formula	symmetry	case	expt.	theory	remark	result
HfCrP	P-62m	-	-	PBEsol	-	elastic modulus C33 349.0 GPa; elastic modulus C44 167.5 GPa; Poisson's ratio from the Hill-averaged bulk and shear moduli 0.247; longitudinal acoustic velocity (polycrystalline average) 6.115 km/s; shear sound speed (polycrystalline) 3.544 km/s; θ_D from elastic constants 487.6 K
ordered Sn0.375Ge0.25Si0.375	Pmm2	neutral Ge-on-Sn antisite (Ge_Sn) (site 2 of 3), 32-atom cell, from the pure elements	-	HSE06	doubtful: it includes the strain energy of another functional's geometry	defect formation energy -0.1 eV
Nb2SbO7F	Cmmm	-	-	r2SCAN	-	volume per atom 12 Å³/atom
La14InSn	P4/mmm	neutral La vacancy defect (v_La) (site 2 of 5), 32-atom cell	-	r2SCAN	-	average displacement of first-nearest-neighbor atoms away from the defect site -0.029 Å; maximum host-atom displacement Δr_max 0.249 Å
SrAuAs	P-6m2	(11-20) surface, 8.9 Å film	-	optPBE-vdW	-	calculated energy band gap 0.2 eV
Ti5Se4	I4/m	Na at the Ti position (Na_Ti) (7-fold site), 6.67% Na	-	v2-sregTM	-	average DOS within approximately ±0.4 eV of the Fermi level 0.798 states/eV per atom
Ti4CrAlC2	P-6m2	-	-	LDA	-	average DOS within approximately ±0.4 eV of the Fermi level 0.608 states/eV per atom; spin polarization around the Fermi energy 10.30 %; largest local magnetic moment (spin contribution) 1.738 μB
Cd2ZnSSe2	Cmc2_1	(110) surface, 12.4 Å film	-	HSE06	-	ionization potential (IP) 6.1 eV
TaNi4Ga	C2/m	(100) surface, 8.5 Å film	-	HISS	-	average DOS within approximately ±0.2 eV of the Fermi level 0.367 states/eV per atom
GeCr2VSe6	R3	Al at the Ge position (Al_Ge), 1 in 4	-	HISS	doubtful: the cells may be in different spin or electronic states, so their differences needn't come from the stated change	net spin magnetisation per cell 31 μB; largest local magnetic moment (spin contribution) 3.193 μB
RbMgSbBr6	P312	(11-20) surface, 10.6 Å film	-	HSEsol	doubtful: it includes the strain energy of another functional's geometry	surface energy 0.1 J/m^2
ordered Mg2Si0.25Ge0.75	Pm-3m	-	-	vdW-DF	-	shear sound speed (polycrystalline) 4.060 km/s; θ_D from elastic constants 469.7 K
cubic TiS2	Fd-3m	-	TiS2 (C6 (CdI2 type), P-3m1): optical gap = 0.7 eV (298 K, near-stoichiometric, slightly Ti-rich)	M08-SO	doubtful	calculated max. energy gap near E_F 2.498 eV; calculated ε(lowest unoccupied) − ε(highest occupied) 2.498 eV
ScCoP	Pnma	(010) surface, 9.3 Å film	-	HISS	doubtful: it includes the strain energy of another functional's geometry	surface energy 2.1 J/m^2
CaPd4P2	P4_2/mnm	-	-	r2SCAN	-	average DOS within approximately ±0.4 eV of the Fermi level 0.496 states/eV per atom
Rb2LiCdF6	Fm-3m	neutral Rb interstitial, 40-atom cell	-	PBEsol	doubtful: the average over energy may be far from the value at the Fermi level itself, and can even change the other way	average DOS within approximately ±0.4 eV of the Fermi level 0.549 states/eV per atom